Simulation summary

Within DFT-r2SCAN, Zn3PtMg2 (R-3m) is found to have a color coordinate L* of 84, a CIELAB a* (+ red, − green) of 3, a CIELAB b* of 2 and a chroma C* of 4.
Bi2Sn2Hg (P4/mbm) was studied in r²SCAN+rVV10, where its color coordinate L* equals 90, its CIELAB a* (+ red, − green) equals 1, its CIELAB b* equals 0.00 and its chroma C* equals 1.
La2B3Br (P-6m2) was studied in DFT-r2SCAN, where its color coordinate L* equals 68, its CIELAB a* (+ red, − green) equals 5, its CIELAB b* equals -1 and its chroma C* equals 5.
Within DFT-r2SCAN, Ru3MoSc2 (Cmmm) is found to have a color coordinate L* of 82, a CIELAB a* (+ red, − green) of -2, a CIELAB b* of 3 and a chroma C* of 4.
Within DFT-r2SCAN, CsCl-type HgPr is found to have a color coordinate L* of 79, a CIELAB a* (+ red, − green) of 2, a CIELAB b* of 1 and a chroma C* of 2.
Within DFT-r2SCAN, Ru2TaAl (P4/mmm) is found to have a color coordinate L* of 76, a CIELAB a* (+ red, − green) of -1, a CIELAB b* of -4 and a chroma C* of 4.
Within DFT-r2SCAN, Cu9Ni2La3 (Immm) is found to have a color coordinate L* of 79, a CIELAB a* (+ red, − green) of 2, a CIELAB b* of 3 and a chroma C* of 4.
Ta5Si3B (P63/mcm) was studied in DFT-r2SCAN, where its color coordinate L* equals 78, its CIELAB a* (+ red, − green) equals 0.00, its CIELAB b* equals 5 and its chroma C* equals 5.
Ga3RhBa2 (P6_3/mmc) was studied in DFT-r2SCAN, where its color coordinate L* equals 71, its CIELAB a* (+ red, − green) equals 5, its CIELAB b* equals -1 and its chroma C* equals 6.
Within DFT-r2SCAN, HoRe2 (P63/mmc) is found to have a color coordinate L* of 82, a CIELAB a* (+ red, − green) of 1, a CIELAB b* of 5 and a chroma C* of 5.
Within DFT-r2SCAN, VMoZn4 (F-43m) is found to have a color coordinate L* of 81, a CIELAB a* (+ red, − green) of -4, a CIELAB b* of 1 and a chroma C* of 4.
Ga2RhLa (Cmcm) was studied in DFT-r2SCAN, where its color coordinate L* equals 78, its CIELAB a* (+ red, − green) equals 1, its CIELAB b* equals 2 and its chroma C* equals 3.
Zn3Ru (Pm-3m) was studied in DFT-r2SCAN, where its color coordinate L* equals 66, its CIELAB a* (+ red, − green) equals -2, its CIELAB b* equals -6 and its chroma C* equals 6.
Within DFT-r2SCAN, Ir6RuMg (P4/mmm) is found to have a color coordinate L* of 89, a CIELAB a* (+ red, − green) of 0.00, a CIELAB b* of 1 and a chroma C* of 1.
Ca3HfNb3N8 (R-3m) was studied in DFT-r2SCAN, where its color coordinate L* equals 63, its CIELAB a* (+ red, − green) equals -5, its CIELAB b* equals -7 and its chroma C* equals 8.
Within DFT-r2SCAN, Li3Hg (Fm-3m) is found to have a color coordinate L* of 96, a CIELAB a* (+ red, − green) of -2, a CIELAB b* of 5 and a chroma C* of 6.
Ta4BAs (P4/mcc) was studied in DFT-r2SCAN, where its color coordinate L* equals 79, its CIELAB a* (+ red, − green) equals 0.00, its CIELAB b* equals 3 and its chroma C* equals 3.
BiZr8 (I4/mmm) was studied in DFT-r2SCAN, where its color coordinate L* equals 80, its CIELAB a* (+ red, − green) equals 0.00, its CIELAB b* equals 4 and its chroma C* equals 4.
In3Ag (P4/mmm) was studied in DFT-r2SCAN, where its color coordinate L* equals 95, its CIELAB a* (+ red, − green) equals 0.00, its CIELAB b* equals -1 and its chroma C* equals 1.
Au2SrSi2 (I4/mmm) was studied in DFT-r2SCAN, where its color coordinate L* equals 81, its CIELAB a* (+ red, − green) equals 2, its CIELAB b* equals 1 and its chroma C* equals 2.
Within DFT-r2SCAN, Mn3S4 (Fd-3m) is found to have a color coordinate L* of 59, a CIELAB a* (+ red, − green) of -6, a CIELAB b* of -6 and a chroma C* of 9.
Within DFT-r2SCAN, LiMoFeAl (F-43m) is found to have a color coordinate L* of 84, a CIELAB a* (+ red, − green) of 1, a CIELAB b* of 3 and a chroma C* of 3.
GaY5S5 (C2/m) was studied in DFT-r2SCAN, where its color coordinate L* equals 54, its CIELAB a* (+ red, − green) equals 3, its CIELAB b* equals -2 and its chroma C* equals 4.
Within DFT-r2SCAN, Ti4Ag3 (I4/mmm) is found to have a color coordinate L* of 83, a CIELAB a* (+ red, − green) of -1, a CIELAB b* of 0.00 and a chroma C* of 1.
FeRh7 (Fm-3m) was studied in DFT-r2SCAN, where its color coordinate L* equals 92, its CIELAB a* (+ red, − green) equals -1, its CIELAB b* equals 2 and its chroma C* equals 3.
Within DFT-r2SCAN, AlAgTi2 (P4/mmm) is found to have a color coordinate L* of 78, a CIELAB a* (+ red, − green) of 1, a CIELAB b* of -2 and a chroma C* of 2.
Within DFT-r2SCAN, RuRh5B4 (C2/m) is found to have a color coordinate L* of 78, a CIELAB a* (+ red, − green) of 3, a CIELAB b* of 6 and a chroma C* of 7.
SnAu3Sr2Ge4 (P-4m2) was studied in DFT-r2SCAN, where its color coordinate L* equals 79, its CIELAB a* (+ red, − green) equals -3, its CIELAB b* equals 5 and its chroma C* equals 6.
BaPt2Al (R-3m) was studied in DFT-r2SCAN, where its color coordinate L* equals 78, its CIELAB a* (+ red, − green) equals 4, its CIELAB b* equals 4 and its chroma C* equals 6.
SnGa2 (I4/mmm) was studied in DFT-r2SCAN, where its color coordinate L* equals 96, its CIELAB a* (+ red, − green) equals 0.00, its CIELAB b* equals 0.00 and its chroma C* equals 0.00.
RuCo3 (I4/mmm) was studied in DFT-r2SCAN, where its color coordinate L* equals 83, its CIELAB a* (+ red, − green) equals -1, its CIELAB b* equals 4 and its chroma C* equals 4.
Within DFT-r2SCAN, Ca2Rh3Ir (P63/mmc) is found to have a color coordinate L* of 81, a CIELAB a* (+ red, − green) of 1, a CIELAB b* of 2 and a chroma C* of 3.